DFT results

## exchange reaction SiH₂ClCH₃(g) + BH₃(g) → SiH₃Cl(g) + BH₂CH₃(g)
transition-state theory with Eckart tunneling on PBE0-D3(BJ)//ωB97X-D3(BJ) results
remark: not checked against measurements
log10 of the rate constant in cm³ molecule⁻¹ s⁻¹ (100 °C, high-pressure limit): -19.0
log10 of the rate constant in cm³ molecule⁻¹ s⁻¹ (200 °C, high-pressure limit): -17.9
log10 of the rate constant in cm³ molecule⁻¹ s⁻¹ (300 °C, high-pressure limit): -17.2
log10 of the rate constant in cm³ molecule⁻¹ s⁻¹ (400 °C, high-pressure limit): -16.7

## the gas-phase protolysis HfFI3 + HI → HfI4 + HF
transition-state theory with Eckart tunneling on ωB97M-V//ωB97X-D3(BJ) results
remark: this method missed its lab check on rates
log10 of the rate constant in cm³ molecule⁻¹ s⁻¹ (100 °C, high-pressure limit): -20.9
log10 of the rate constant in cm³ molecule⁻¹ s⁻¹ (200 °C, high-pressure limit): -19.4
log10 of the rate constant in cm³ molecule⁻¹ s⁻¹ (300 °C, high-pressure limit): -18.4
log10 of the rate constant in cm³ molecule⁻¹ s⁻¹ (400 °C, high-pressure limit): -17.7